compound; symmetry; system; theory; result
HfTiSi₄; #38; -; DFT-PBEsol; V/N 15.0 Å³ per atom
CuCrSnS₄; #74; [100]–[001] shear strain: +4.5%; DFT-PBEsol; "mean distance to the closest neighbouring atom 2.329 Å; shortest center-to-vertex distance in the Cr coordination polyhedron 2.366 Å; d_max from Cr to its first coordination shell 2.412 Å"
In₂CS; #156; -; DFT-PBEsol; bulk modulus B 73 GPa
Hf₃SiO₈; #10; -; GLLB-SC; calculated Eg (direct) 5.801 eV
H₂ZnSO₅; #2; -; DFT (LDA); calculated Eg (direct) 4.414 eV
Co3PdGeSi3; R3; -3.6% uniaxial strain along [0001], other dimensions held; DFT-PBE; "electronic DOS in a window of about ±0.2 eV centered on the Fermi energy 0.419 states/eV per atom; elastic strain energy 15.87 meV per atom; σ_uniaxial (tensile > 0) -12.24 GPa"
Al₃GaAs₄; #215; -; DFT-PBE; "lattice parameter a 5.743 Å; density 3.947 g/cm3; mean distance to the closest neighbouring atom 2.485 Å; shortest center-to-vertex distance in the Ga coordination polyhedron 2.500 Å; d_max from Ga to its first coordination shell 2.500 Å"
TiSiO₄; #65; -1% equibiaxial strain in (001); MACE-MPA-0+D3(BJ) (machine-learned potential); V/N 9.0 Å³ per atom
Ge₃Si₇; #44; +0.8% equibiaxial strain in (001); GFN1-xTB (tight binding); "elastic strain energy 1.088 meV per atom; average of the two in-plane principal stresses (tension taken as positive) 0.949 GPa"
2H-WSe₂; #194; -2% equibiaxial strain in (0001); rev-vdW-DF2; "elastic strain energy 12.13 meV per atom; average of the two in-plane principal stresses (tension taken as positive) -4.791 GPa"
GeBiSbTe₄; -; atomically thin sheet; DFT-HSE06; calculated bandgap 0.74 eV
Mn2PAs; P-6m2; -; RPBE; "electronic DOS in a window of about ±0.2 eV centered on the Fermi energy 0.640 states/eV per atom; Fermi-surface average of vF 3.306 10⁵ m/s; spin polarization around the Fermi energy -32.13 %; highest spin magnetic moment among all atomic sites 2.773 μ_B"
Nb₄VC₅; #166; -1% equibiaxial strain in (112̄0); MACE-MPA-0 (machine-learned potential); "elastic strain energy 4.116 meV per atom; average of the two in-plane principal stresses (tension taken as positive) -6.094 GPa"
In4PAsSb2; P3m1; -0.75% biaxial strain in the (0001) plane; DFT-PBEsol; V/N 30.0 Å³ per atom
layered LiCoO2; R-3m; +3% biaxial strain in the (0001) plane; DFT-r2SCAN; "elastic strain energy 19.97 meV per atom; average of the two in-plane principal stresses (tension taken as positive) 12.91 GPa"
TlGaPAs; #156; -; PET-OMat-S (machine-learned potential); lowest ω_opt(Γ) (< 0 if imaginary) 38.74 cm-1